DFT results

- BaIrZn3 [Imma]: DFT (r2SCAN) bare intraband plasma frequency ħω_p 3.41 eV, minimum unscreened plasma energy over polarizations 2.95 eV, lowest plasmon energy ħω_pl 11.76 eV, solar absorptance of an opaque sample 57 %, T$_{vis}$ of a 10 nm film 39 %, spectral width of the indefinite-permittivity range 0.00 eV